1. α-cristobalite SiO2(101) with a single-silanol density of 4.9 nm⁻², band of the O-C stretch of CH3 bonded to O (mixed with the Hf-O stretch of O bonded to C and Hf; the higher in wavenumber of 2 such; one mode per cell) at the reacting site after the step O-Hf(OMe)3* + H2S → O-Hf(OMe)2(SH)* + MeOH (earlier: Hf(OMe)4 monomer binds at O-H and loses OMe as MeOH), computational cell 1.6 nm² in area: PBEsol (remark: not checked against measurements; the product may have lower forms) per-cell infrared absorption intensity for light polarized normal to the surface 110 km/mol